RuAl (space group Pm-3m, cubic), antimony atoms randomly occupying aluminum lattice sites, 6.1 defects per 100 lattice sites, i.e. 12% of the Al sublattice, static lattice, directionally averaged by PBEsol + Kubo-Greenwood (remark: the extrapolation to zero broadening is over 20% unsure) => ρ_res 3.1 μΩ cm, residual resistivity per unit defect concentration 0.51 μΩ cm per % of sites
Al (space group Fm-3m), randomly placed Pd atoms on Al sites, 2.9 per 100 lattice sites, atoms at rest, averaged over directions by PBEsol + Kubo-Greenwood => ρ_res 5.3 μΩ cm, residual resistivity per unit defect concentration 1.8 μΩ cm per % of sites